Formula; Symmetry; Case; Method; Result; expt.
copper(II) oxide (CuO); P42/mmc; -; DFT-PBE; "lattice constant a 2.948 Å; lattice constant c 5.160 Å"; -
calcium nitride bromide (Ca2NBr); R-3m; -; DFT-PBEsol; "lattice constant a 3.664 Å; lattice constant c 20.43 Å; density 3.651 g/cm³; mean distance to the nearest neighbour 2.590 Å; shortest distance between two atoms 2.436 Å"; a = 3.717, c = 21.558 Å
HfZrO4; I41/a; -; DFT (r2SCAN); "lattice constant a 5.066 Å; lattice constant c 10.40 Å; density 8.303 g/cm³; mean distance to the nearest neighbour 2.052 Å; shortest distance between two atoms 2.046 Å"; -
GeSb2S4; R3m; P substituting for S (site 3 of 4), 1 in 16; rev-vdW-DF2; "lattice constant a 3.847 Å; lattice constant c 37.33 Å; mean distance from the doped site to its 6 nearest neighbours 2.834 Å; change in volume per atom -1.689 %"; -
Ta2Nb3N5; Amm2; C substituting for N (site 1 of 3), 20% C; DFT-PBE; "lattice constant a 2.879 Å; lattice constant b 14.88 Å; lattice constant c 5.157 Å; mean distance from the doped site to its 6 nearest neighbours 2.240 Å; change in volume per atom 0.956 %"; -
HfMoN2; P-6m2; Cr substituting for Mo, 1 in 9; DFT-PBEsol; "lattice constant a 2.980 Å; lattice constant c 5.487 Å; mean distance from the doped site to its 6 nearest neighbours 2.208 Å; change in volume per atom -0.179 %"; -
Mo5B2Si; Fmmm; Ge substitutional on Si (GeSi), 1 of 4 replaced; DFT-PBEsol; "lattice constant a 8.501 Å; lattice constant b 8.508 Å; lattice constant c 11.04 Å; mean distance from the doped site to its 10 nearest neighbours 2.622 Å; change in volume per atom 0.515 %"; -
Co4GeSi3; R3; Cu substituting for Ge, 1 in 4; DFT-PBE; "lattice constant a 6.302 Å; lattice constant c 7.847 Å; mean distance from the doped site to its 13 nearest neighbours 2.572 Å; change in volume per atom -0.104 %"; -